{"formula": "V-Fe-Co compound V₂Fe₂Co₃", "sg": "R3m, rhombohedral", "xc": "SevenNet-0 (machine-learned potential)", "second-order elastic constant C44 [GPa]": 42.22, "νH": 0.398, "speed of sound (longitudinal, polycrystalline) [km s⁻¹]": 5.938, "speed of sound (shear waves, polycrystal) [km s⁻¹]": 2.446, "θD^el [K]": 362.8}
{"formula": "hexagonal diamond Si", "sg": "P63/mmc", "case": "-1.2% biaxial strain in the (11-20) plane", "xc": "Stillinger-Weber (force field)", "strain energy [meV atom⁻¹]": 3.288, "average in-plane stress (tensile positive) [GPa]": -2.205}
{"formula": "SnPb₃O₆ (tin lead oxide)", "sg": "R3, rhombohedral", "xc": "LDA", "remark": "doubtful: it includes the strain energy of another functional's geometry", "ΔHf [eV/atom]": -1.5}
{"formula": "manganese silicon telluride", "sg": "P-31c, trigonal", "xc": "PBEsol", "remark": "not the ground state", "magnetization M [μB/atom]": 1.2}
{"formula": "Co-Ag-Pd compound Co₄AgPd", "sg": "P4/mmm, tetragonal", "xc": "PBEsol+DMFT", "maximum long-time d-shell magnetic moment in the paramagnetic phase [Bohr magnetons]": 1.297, "maximum equal-time d-shell moment [Bohr magnetons]": 1.774, "m*/m_band": 3.801}
{"formula": "ordered PbS₀.₅Te₀.₅", "sg": "Pmc2₁, orthorhombic", "xc": "PET-OMat-S (machine-learned potential)", "volume [A^3/atom]": 38}
{"formula": "CrNi2", "sg": "Fmmm", "xc": "PBEsol", "electronic DOS in a window of about ±0.4 eV centered on the Fermi energy [states/eV per atom]": 1.069, "largest single-site spin moment (m_max) [Bohr magnetons]": 1.254, "magnetocrystalline anisotropy energy (positive for an easy axis) [meV atom⁻¹]": -0.012, "MAE per unit volume (positive for easy-axis anisotropy) [MJ/m³]": -0.184, "atomic orbital magnetic moment (most magnetic element) [Bohr magnetons]": -0.007}
{"formula": "Nb2C3", "sg": "Cmcm", "xc": "r²SCAN", "electronic DOS in a window of about ±0.2 eV centered on the Fermi energy [states/eV per atom]": 0.312}